Q: What does PBEsol give for Sr2ScAuO6 (Fm-3m) (on the lattice of Ba2ScAuO6)?
A: The lowest optical phonon at the zone centre (negative if imaginary) is -139.7 cm⁻¹, the mean electronic relative permittivity is 6.058, the long-wavelength refractive index (mean over directions) is 2.461 and the birefringence (extraordinary less ordinary index) is 0.000.

Task: estimate the rVV10 result for LaPtI (P-3m1) (+2.25% biaxial strain in the (0001) plane).
Answer: lowest optical phonon at the zone centre (negative if imaginary) 42.32 cm⁻¹

Q: What does PBEsol give for η-AuSn$_4$ (Ccce) (+3% uniaxial deformation along [100], cell otherwise fixed)?
A: The lowest optical phonon at the zone centre (negative if imaginary) is 28.80 cm⁻¹.

Q: What does HSE06 give for Ba$_3$Ca$_2$Bi$_2$O$_2$ (P$\bar{4}$m2)?
A: The lowest optical phonon at the zone centre (negative if imaginary) is -193.0 cm⁻¹.